Computed values

loss of one H atom from adsorbed PH₂ to the Al/Ni-terminated NiAl(110) surface, leaving PH* and H*; rev-vdW-DF2 (remark: this method missed its lab check); activation barrier from the adsorbed reactant: 0.26 eV
the aqueous half-reaction [RuO3(OH)(H2O)]⁻ + H2O + 2 H⁺ + 2 e⁻ ⇌ [Ru(OH)5(H2O)]⁻; PBE0-D3(BJ)/SMD//B3LYP-D4 with 12 explicit outer waters (remark: the method's mean absolute error on like measurements is 0.19 V); standard reduction potential vs SHE: 1.06 V
Ru (P63/mmc), free-standing 0.64 nm thick (0001) film, 3 atomic layers, with 7.9 N atoms/nm² adsorbed in an ordered layer on the top face, 300 K, current along [11-20]; RPBE on rescaled r²SCAN geometries (remark: not checked against measurements); ballistic conductance per width: 11.3 G₀/nm; ballistic conductance per cross-sectional area: 1.36 ×10¹⁵ S/m²; ratio to the bulk's ballistic conductance per area: 0.947; ratio to the bulk's conductivity (at the same constant relaxation time): 0.537; ratio to the clean film's ballistic conductance (along the same crystal direction): 0.845
amorphous SiO2 with 4.1 OH per nm², reaction [C4H6O2]H* + RuO4 → [C4H6O2]ORuO2(OH)* at a full inhibitor layer of butanoic acid (bound by nPrCOOH + OH* → C4H7O2* + H2O; 3.4 per nm²), 1.45 nm² cell, gas at 10 Pa; transition-state theory on optB88-vdW//r²SCAN+rVV10 (remark: not checked against measurements; one patch of a glass that a learned potential made; the slab has a lower form; with estimated vibrations); Arrhenius activation energy of the reaction from the adsorbed state (250 °C): 0.96 eV; log10 of the rate constant of the reaction from the adsorbed state in s⁻¹ (250 °C): 3.1; log10 of the reverse rate constant in s⁻¹ (250 °C): -2.5; log10 of the reaction probability per collision (250 °C): -7.6
the reaction CH3CNCH3* → CH3NCCH2* + H* on Al/Sc-terminated Al3Sc(111); optB88-vdW//rev-vdW-DF2 (remark: the same calculation in rev-vdW-DF2 missed its lab check); activation barrier from the adsorbed reactant: 0.84 eV
pre-reactive complex for the protonolysis reaction SnCl₂ + N₂H₄ → Sn(NH₂NH)Cl + HCl in the gas phase, spin multiplicity 1; ωB97X-D3(BJ); entropy at 298 K and 1 bar relative to the separated reactants: -152.7 J/(mol K); total Hirshfeld charge on the first reactant's atoms: -0.24 e
wurtzite zinc(II) oxide (#186), Pd-on-Zn substitution (Pd_Zn), spin magnetic moments of 2 and 1 μB in charge states 0 and -1, respectively; HSE06; mass-weighted displacement ΔQ between the charge states (0/-1): 4.50 amu^½ Å; largest displacement of an atom between the charge states (0/-1): 0.40 Å
θ-copper dialuminide (#140), Pd-on-Al substitution (Pd_Al); RPBE (remark: not checked against measurements); lowest principal value of the elastic dipole (positive if it expands the crystal): -4.8 eV; middle principal value of the elastic dipole (positive if it expands the crystal): -0.9 eV; highest principal value of the elastic dipole (positive if it expands the crystal): 1.5 eV